Simulation summary

1. SmMn₂Si₂ in I4/mmm, ε_biax = -2% in the (001) plane: MACE-MPA-0 (machine-learned potential) frequency of the lowest Γ-point optical mode (negative values denote imaginary frequencies) 148.5 1/cm